formula	space group	method	remark	result
Nb2MoO6	#143	DFT-r2SCAN	-	DOS near E_F (about ±0.4 eV) 0.530 states/eV per atom; total energy minus that of the P-31m configuration in which 67% of pairs are unlike -57.89 meV/atom
Hf11Ru	#71	SOGGA	-	DOS near E_F (about ±0.4 eV) 1.045 states/eV per atom
Fe7Pt9	#139	DFT-HSE06	not the ground state	DOS near E_F (about ±0.4 eV) 0.283 states/eV per atom; spin polarization around the Fermi energy 6.92 %; highest spin moment of any atom 3.620 Bohr magnetons
SbGa5N5As	#156	rev-vdW-DF2	-	DOS near E_F (about ±0.4 eV) 0.080 states/eV per atom